Calculations on L12 VCo$_3$ with DFT-LDA (remark: without LO-TO splitting) yield a highest phonon wavenumber at q = 0 (without LO–TO splitting) of 287 cm^-1.
Calculations on Ni5Al3 (Cmmm) (+1% biaxial strain in the (100) plane) with PET-OMat-S (machine-learned potential) (remark: without LO-TO splitting) yield a highest phonon wavenumber at q = 0 (without LO–TO splitting) of 392 cm^-1.
With PET-OMAD-S (machine-learned potential), we obtain for Cd1 Hg4 Se1 Te4 (#160) (fixed Hg$_4$ZnSeTe$_4$ cell) (remark: without LO-TO splitting) a highest phonon wavenumber at q = 0 (without LO–TO splitting) of 171 cm^-1.
With PET-OMat-S (machine-learned potential), we obtain for CaScCo2Pb2 (P-3m1) (remark: without LO-TO splitting) a highest phonon wavenumber at q = 0 (without LO–TO splitting) of 219 cm^-1.
Calculations on H5 Na1 Rb4 (#166) with GGA-PBEsol (remark: without LO-TO splitting) yield a highest phonon wavenumber at q = 0 (without LO–TO splitting) of 773 cm^-1.
Calculations on B1 C1 In2 Ir2 Ni4 (#139) with HSE06 hybrid DFT (remark: without LO-TO splitting) yield a highest phonon wavenumber at q = 0 (without LO–TO splitting) of 886 cm^-1.
Calculations on CdHg5S2Se4 (P1) with optPBE-vdW (remark: without LO-TO splitting) yield a highest phonon wavenumber at q = 0 (without LO–TO splitting) of 245 cm^-1.
With GGA-PBEsol, we obtain for Nb4 Ta1 (#139) (remark: without LO-TO splitting) a highest phonon wavenumber at q = 0 (without LO–TO splitting) of 214 cm^-1.
With GGA-PBEsol, we obtain for As2 Au1 In3 Te2 (#115) (fixed AgIn$_3$As$_2$Te$_2$ cell) (remark: without LO-TO splitting) a highest phonon wavenumber at q = 0 (without LO–TO splitting) of 203 cm^-1.
With r2SCAN meta-GGA, we obtain for Cd5HgTe6 (P31m) (remark: without LO-TO splitting) a highest phonon wavenumber at q = 0 (without LO–TO splitting) of 150 cm^-1.
With PET-MAD-S 1.6 (machine-learned potential), we obtain for Cl1 F1 H4 Rb2 Zn2 (#139) (remark: without LO-TO splitting) a highest phonon wavenumber at q = 0 (without LO–TO splitting) of 876 cm^-1.
Calculations on hcp Ag with GFN1-xTB (tight binding) (remark: without LO-TO splitting) yield a highest phonon wavenumber at q = 0 (without LO–TO splitting) of 160 cm^-1.
With PET-OMAD-S (machine-learned potential), we obtain for Ag2 Al2 La1 (#139) (at 3 GPa) (remark: doubtful: it relaxed to a cell whose proportions differ from the given one's by over 8%; without LO-TO splitting) a highest phonon wavenumber at q = 0 (without LO–TO splitting) of 356 cm^-1.
With SevenNet-0+D3(BJ) (machine-learned potential), we obtain for antifluorite Mg$_2$C (+1.5% equibiaxial strain in (001)) (remark: without LO-TO splitting) a highest phonon wavenumber at q = 0 (without LO–TO splitting) of 498 cm^-1.
Calculations on WTiS2Se2 (R3m) (on the lattice of WSnS2Se2) with rVV10 (remark: without LO-TO splitting) yield a highest phonon wavenumber at q = 0 (without LO–TO splitting) of 361 cm^-1.
Calculations on BaSiF6 (Fm-3m) with PET-MAD-S 1.6 (machine-learned potential) (remark: without LO-TO splitting) yield a highest phonon wavenumber at q = 0 (without LO–TO splitting) of 706 cm^-1.
Calculations on CdBe4SSe4 (I-4m2) with PET-OMat-S (machine-learned potential) (remark: without LO-TO splitting) yield a highest phonon wavenumber at q = 0 (without LO–TO splitting) of 578 cm^-1.
With GGA-PBEsol, we obtain for In2AlGaSe6 (P1) (at 8 GPa) (remark: without LO-TO splitting) a highest phonon wavenumber at q = 0 (without LO–TO splitting) of 429 cm^-1.
Calculations on TaRh2B4 (Immm) (+0.75% uniaxial strain along [001]) with r2SCAN meta-GGA (remark: without LO-TO splitting) yield a highest phonon wavenumber at q = 0 (without LO–TO splitting) of 735 cm^-1.
With GGA-PBEsol, we obtain for Ag1 K3 O2 Rb2 Te1 (#25) (+1% equibiaxial strain in (100)) (remark: without LO-TO splitting) a highest phonon wavenumber at q = 0 (without LO–TO splitting) of 527 cm^-1.
Calculations on Ti2Rh (Fd-3m) with PET-OMat-S (machine-learned potential) (remark: without LO-TO splitting) yield a highest phonon wavenumber at q = 0 (without LO–TO splitting) of 435 cm^-1.
With PET-MAD-S 1.6 (machine-learned potential), we obtain for Mo1 N2 Ta1 (#31) (remark: without LO-TO splitting) a highest phonon wavenumber at q = 0 (without LO–TO splitting) of 723 cm^-1.
Calculations on Te2 Zr1 (#166) with optB88-vdW (remark: without LO-TO splitting) yield a highest phonon wavenumber at q = 0 (without LO–TO splitting) of 213 cm^-1.
Calculations on Al1 Ti1 Y1 (#129) with MACE-MPA-0 (machine-learned potential) (remark: without LO-TO splitting) yield a highest phonon wavenumber at q = 0 (without LO–TO splitting) of 249 cm^-1.